First-principles data

We ran r2SCAN meta-GGA on NaSrVO4 (P2_1/c, #14) and found that its electron DOS mass m_de is 19 m0, its 300 K effective density of conduction-band states N_C is 2e+21 cm^-3, its CB1–CB2 separation is 0.00 eV, its m_h is 4.3 m0, its density of states effective mass of holes is 4.4 m0 and its effective density of states in the valence band at 300 K is 2.3e+20 cm^-3.

When Sr3La3Zn2RuO12 (Cm, #8) is calculated with r2SCAN meta-GGA, the electron DOS mass m_de is 8.1 m0, the 300 K effective density of conduction-band states N_C is 5.8e+20 cm^-3, the energy of the next same-spin conduction band above the lowest conduction band is 0.02 eV, the m_h is 0.82 m0, the density of states effective mass of holes is 1.9 m0 and the effective density of states in the valence band at 300 K is 6.4e+19 cm^-3.

When BaCr2(P2O7)2 (P-1) is calculated with r2SCAN+U, the electron DOS mass m_de is 7.6 m0, the 300 K effective density of conduction-band states N_C is 5.2e+20 cm^-3, the energy of the next same-spin conduction band above the lowest conduction band is 0.00 eV, the m_h is 15 m0, the density of states effective mass of holes is 12 m0 and the effective density of states in the valence band at 300 K is 1e+21 cm^-3.

We ran r2SCAN+U+rVV10 on CsCoBr3 (C2/m, #12) and found that its electron DOS mass m_de is 15 m0, its 300 K effective density of conduction-band states N_C is 1.5e+21 cm^-3, its energy of the next same-spin conduction band above the lowest conduction band is 0.00 eV, its m_h is 3.6 m0, its density of states effective mass of holes is 4.4 m0 and its effective density of states in the valence band at 300 K is 2.3e+20 cm^-3.

We ran r2SCAN+rVV10 on YAuTe2 (Cm, #8) and found that its electron DOS mass m_de is 1.7 m0, its 300 K effective density of conduction-band states N_C is 5.7e+19 cm^-3, its CB1–CB2 separation is 0.41 eV, its m_h is 0.51 m0, its density of states effective mass of holes is 1.1 m0 and its effective density of states in the valence band at 300 K is 2.8e+19 cm^-3.

We ran r2SCAN meta-GGA on LaHoPdSe3 (P2_1/m, #11) and found that its electron DOS mass m_de is 0.73 m0, its 300 K effective density of conduction-band states N_C is 1.6e+19 cm^-3, its CB1–CB2 separation is 0.25 eV, its m_h is 0.77 m0, its density of states effective mass of holes is 0.92 m0 and its effective density of states in the valence band at 300 K is 2.2e+19 cm^-3.

When C14H10N4 (P-1, #2) is calculated with r2SCAN+rVV10, the electron DOS mass m_de is 1.9 m0, the 300 K effective density of conduction-band states N_C is 6.5e+19 cm^-3, the CB1–CB2 separation is 0.67 eV, the m_h is 2.7 m0, the density of states effective mass of holes is 5.2 m0 and the effective density of states in the valence band at 300 K is 3e+20 cm^-3.

When Cs3AlP2 (P2_1/c, #14) is calculated with r2SCAN+rVV10, the electron DOS mass m_de is 0.39 m0, the 300 K effective density of conduction-band states N_C is 6.2e+18 cm^-3, the CB1–CB2 separation is 0.25 eV, the m_h is 10 m0, the density of states effective mass of holes is 7.1 m0 and the effective density of states in the valence band at 300 K is 4.7e+20 cm^-3.

We ran r2SCAN+rVV10 on Mg2SiTe4 (I-42m, #121) and found that its electron DOS mass m_de is 0.65 m0, its 300 K effective density of conduction-band states N_C is 1.3e+19 cm^-3, its CB1–CB2 separation is 1.13 eV, its m_h is 1.2 m0, its density of states effective mass of holes is 3.5 m0 and its effective density of states in the valence band at 300 K is 1.7e+20 cm^-3.

When C9H16ClCuNO8 (P-1) is calculated with r2SCAN+rVV10, the electron DOS mass m_de is 13 m0, the 300 K effective density of conduction-band states N_C is 1.2e+21 cm^-3, the energy of the next same-spin conduction band above the lowest conduction band is 0.01 eV, the E_CBM(opposite spin) − E_CBM is 0.74 eV, the m_h is 31 m0 and the density of states effective mass of holes is 6.7 m0.

We ran r2SCAN meta-GGA on K2TiO2S (C2/c, #15) and found that its electron DOS mass m_de is 3.3 m0, its 300 K effective density of conduction-band states N_C is 1.5e+20 cm^-3, its CB1–CB2 separation is 0.11 eV, its m_h is 1.7 m0, its density of states effective mass of holes is 4.0 m0 and its effective density of states in the valence band at 300 K is 2e+20 cm^-3.

We ran r2SCAN+U on V(BF4)F (C2/c, #15) and found that its electron DOS mass m_de is 1.9 m0, its 300 K effective density of conduction-band states N_C is 6.5e+19 cm^-3, its energy of the next same-spin conduction band above the lowest conduction band is 0.18 eV, its density of states effective mass of holes is 43 m0, its effective density of states in the valence band at 300 K is 7e+21 cm^-3 and its energy separation to the next valence band of the same spin is 0.02 eV.

We ran r2SCAN meta-GGA on Rb2LiCuCl6 (Fm-3m, #225) and found that its electron DOS mass m_de is 1.6 m0, its 300 K effective density of conduction-band states N_C is 5.1e+19 cm^-3, its energy of the next same-spin conduction band above the lowest conduction band is 0.21 eV, its m_h is 1.8 m0, its density of states effective mass of holes is 3.5 m0 and its effective density of states in the valence band at 300 K is 1.6e+20 cm^-3.

We ran r2SCAN+U on V3O2F6 (P-1) and found that its electron DOS mass m_de is 8.0 m0, its 300 K effective density of conduction-band states N_C is 5.7e+20 cm^-3, its energy of the next same-spin conduction band above the lowest conduction band is 0.19 eV, its m_h is 14 m0, its density of states effective mass of holes is 8.9 m0 and its effective density of states in the valence band at 300 K is 6.7e+20 cm^-3.

We ran r2SCAN+rVV10 on Na8SnSb4 (Fd-3m, #227) and found that its electron DOS mass m_de is 0.21 m0, its 300 K effective density of conduction-band states N_C is 2.3e+18 cm^-3, its CB1–CB2 separation is 0.42 eV, its m_h is 1.6 m0, its density of states effective mass of holes is 6.8 m0 and its effective density of states in the valence band at 300 K is 4.4e+20 cm^-3.

When Cs2RbMo3F12 (R-3m, #166) is calculated with r2SCAN+U, the electron DOS mass m_de is 1.6 m0, the 300 K effective density of conduction-band states N_C is 5.3e+19 cm^-3, the energy of the next same-spin conduction band above the lowest conduction band is 0.41 eV, the E_CBM(opposite spin) − E_CBM is 0.10 eV, the m_h is 5.2 m0 and the density of states effective mass of holes is 6.7 m0.

When C3H10Mn2N2Se2 (Cmc2_1, #36) is calculated with r2SCAN+rVV10, the electron DOS mass m_de is 3.9 m0, the 300 K effective density of conduction-band states N_C is 1.9e+20 cm^-3, the energy of the next same-spin conduction band above the lowest conduction band is 0.24 eV, the m_h is 8.9 m0, the density of states effective mass of holes is 15 m0 and the effective density of states in the valence band at 300 K is 1.5e+21 cm^-3.

We ran r2SCAN+rVV10 on C15H13Br2MnN3 (P-1, #2) and found that its electron DOS mass m_de is 8.6 m0, its 300 K effective density of conduction-band states N_C is 6.3e+20 cm^-3, its energy of the next same-spin conduction band above the lowest conduction band is 0.07 eV, its density of states effective mass of holes is 14 m0, its effective density of states in the valence band at 300 K is 1.4e+21 cm^-3 and its energy separation to the next valence band of the same spin is 0.13 eV.

We ran r2SCAN+U on Fe9O10 (P-1, #2) and found that its electron DOS mass m_de is 17 m0, its 300 K effective density of conduction-band states N_C is 1.8e+21 cm^-3, its energy of the next same-spin conduction band above the lowest conduction band is 0.00 eV, its E_CBM(opposite spin) − E_CBM is 0.99 eV, its m_h is 16 m0 and its density of states effective mass of holes is 11 m0.

When LiSbO3 (Pnna, #52) is calculated with r2SCAN meta-GGA, the electron DOS mass m_de is 0.44 m0, the 300 K effective density of conduction-band states N_C is 7.3e+18 cm^-3, the CB1–CB2 separation is 1.91 eV, the m_h is 2.6 m0, the density of states effective mass of holes is 3.4 m0 and the effective density of states in the valence band at 300 K is 1.6e+20 cm^-3.

When TlInSnBr6 (P312, #149) is calculated with r2SCAN+rVV10, the electron DOS mass m_de is 1.2 m0, the 300 K effective density of conduction-band states N_C is 3.3e+19 cm^-3, the CB1–CB2 separation is 1.47 eV, the m_h is 4.2 m0, the density of states effective mass of holes is 4.3 m0 and the effective density of states in the valence band at 300 K is 2.2e+20 cm^-3.

When C9H9N3O2S2 (P-1, #2) is calculated with r2SCAN+rVV10, the electron DOS mass m_de is 2.7 m0, the 300 K effective density of conduction-band states N_C is 1.1e+20 cm^-3, the CB1–CB2 separation is 0.24 eV, the m_h is 5.1 m0, the density of states effective mass of holes is 4.8 m0 and the effective density of states in the valence band at 300 K is 2.7e+20 cm^-3.

When BaSrMgAsP (Cmc2_1, #36) is calculated with r2SCAN+rVV10, the electron DOS mass m_de is 0.47 m0, the 300 K effective density of conduction-band states N_C is 8.2e+18 cm^-3, the CB1–CB2 separation is 1.00 eV, the m_h is 0.69 m0, the density of states effective mass of holes is 0.81 m0 and the effective density of states in the valence band at 300 K is 1.8e+19 cm^-3.

We ran r2SCAN+U+rVV10 on FeBr2 (Ibam) and found that its electron DOS mass m_de is 11 m0, its 300 K effective density of conduction-band states N_C is 9.6e+20 cm^-3, its energy of the next same-spin conduction band above the lowest conduction band is 0.17 eV, its m_h is 5.4 m0, its density of states effective mass of holes is 8.4 m0 and its effective density of states in the valence band at 300 K is 6.1e+20 cm^-3.